Q: What does transition-state theory on ωB97M-V//r2SCAN+rVV10 give for the reaction Ru(dmbd)(CO)3 → Ru(dmbd)(CO)2* + CO (Ru(dmbd)(CO)3 = tricarbonyl(2,3-dimethylbutadiene)ruthenium) at a full inhibitor layer of butylphosphonic acid (bound by BuPO3H2 + OH* → PC4H10O3* + H2O; 3.4 per nm²) on amorphous SiO2 with 4.1 OH per nm² (1.45 nm² cell, gas at 10 Pa) (remark: not checked against measurements; from a constrained structure, not a true saddle; one patch of a glass that a learned potential made; the final products' energy is unknown; the slab has a lower form; with estimated vibrations)?
A: The log10 of the site-normalized net reaction rate in s⁻¹ at 150 °C, with competing channels neglected is -52.6, the log10 of the site-normalized net reaction rate in s⁻¹ at 250 °C, with competing channels neglected is -42.8 and the log10 of the site-normalized net reaction rate in s⁻¹ at 350 °C, with competing channels neglected is -36.0.